Simulation summary

ωB97M-V/SMD//B3LYP-D4 with no outer waters run on [Al(C₂H₄NO₂)(H₂O)₄]²⁺ dissolved in water, octahedral, singlet, ligand bound by 1 amine N and 1 carboxyl O; ligand, in any protonation state: glycinate finished: intrinsic atomic orbital charge on Al = 1.53 e, intrinsic atomic orbital charge on the glycinate ligand = -0.43 e, mean intrinsic atomic orbital charge per water ligand = 0.23 e, intrinsic atomic orbital charge on the most positive H = 0.460 e